Calculated properties

monoclinic (P21/c) HfO2 with Ti on 9.38% of the cation sites, stress-free, one quasi-random Hf29Ti3O64 cell by GGA-PBEsol (remark: not checked against measurements) → shortest edge of the pseudocubic cell 5.070 Å, middle edge of the pseudocubic cell 5.150 Å, longest edge of the pseudocubic cell 5.257 Å
Hf0.5Zr0.5O2 + 12.5 at.% Lu + 12.5 at.% Nb (cation basis), orthorhombic Pbca, antipolar, fully relaxed, single Hf12Zr12Lu4Nb4O64 SQS by GGA-PBEsol (remark: not checked against measurements) → shortest edge of the pseudocubic cell 5.006 Å, middle edge of the pseudocubic cell 5.067 Å, longest edge of the pseudocubic cell 5.231 Å